{"compound": "NbPdSi", "space_group": "Pnma", "system": "(010) surface, 3.7 Å film", "method": "DFT-HSE06", "density of states within about 0.2 eV of the Fermi level [states/eV per atom]": 0.452}
{"compound": "tetragonal Nb₃Au₂", "space_group": "I4/mmm", "system": "substitutional Mo on the Au site, 1 out of 10", "method": "DFT-r2SCAN", "lattice constant a [Å]": 3.389, "lattice constant c [Å]": 15.40, "mean distance from the doped site to its 14 nearest neighbours [Å]": 3.020, "change in volume per atom [%]": -0.092}
{"compound": "tetragonal Cs₂YbCl₄ (100) surface", "space_group": "I4/mmm", "system": "t_film = 10.6 Å", "method": "v2-sregTM", "remark": "4f levels left out", "electron affinity [eV]": 1.29}
{"compound": "HfSbSe4", "space_group": "C2/m", "system": "neutral Hf vacancy, 36-atom cell", "method": "HSE06+D3(BJ)", "density of states within about 0.4 eV of the Fermi level [states/eV per atom]": 0.346}
{"compound": "tetragonal Al₂SiS (110) surface", "space_group": "I4̄2d", "system": "t_film = 15.7 Å", "method": "DFT-HSE06", "electron affinity [eV]": 4.28}
{"compound": "tetragonal Pt₄Ag", "space_group": "I4/m", "method": "MACE-MPA-0 (machine-learned potential)", "elastic constant C44 [GPa]": 68.78, "Poisson's ratio (Hill average)": 0.381, "longitudinal speed of sound in a polycrystal [km/s]": 3.787, "transverse speed of sound in a polycrystal [km/s]": 1.663, "elastic Debye temperature [K]": 222.3}
{"compound": "fergusonite GdNbO₄", "system": "substitutional vanadium on the Nb site, 1 out of 4", "method": "DFT-r2SCAN", "net spin moment of the cell [μB]": 28, "largest spin moment on one atom [μB]": 6.936}
{"compound": "hexagonal CaNi₃CuB", "space_group": "P6/mmm", "system": "substitutional Co on the Cu site, 1 out of 6", "method": "HISS", "density of states within about 0.4 eV of the Fermi level [states/eV per atom]": 0.242, "spin polarisation near the Fermi level [%]": -2.32, "net spin moment of the cell [μB]": 2.811, "largest spin moment on one atom [μB]": 2.603}
{"compound": "Ta4Pd", "space_group": "Fmmm", "system": "(010) surface, 9.0 Å film", "method": "DFT-r2SCAN", "mean distance to the nearest neighbour [Å]": 2.766, "distance between the film's outermost nuclei [Å]": 6.739, "shortest distance between two atoms [Å]": 2.727}
{"compound": "tetragonal MgZr₂Ir₃", "space_group": "P4/mmm", "method": "TM", "density of states within about 0.4 eV of the Fermi level [states/eV per atom]": 0.522}
{"compound": "Hf₃Zn₂In", "system": "(101)-oriented film, thickness ≈ 12 Å, indexed as {301} in the underlying tetragonal cell, Al substituted for the outermost Zn", "method": "DFT-PBEsol", "work function [eV]": 4.09}
{"compound": "monoclinic Cd₃Ga₂HfO₈", "space_group": "Cm", "system": "neutral O vacancy (site 4 of 8), simulation box of 28 atoms", "method": "DFT-HSE06", "calculated widest gap near the Fermi level [eV]": 2.481, "calculated gap between filled and empty levels [eV]": 2.481}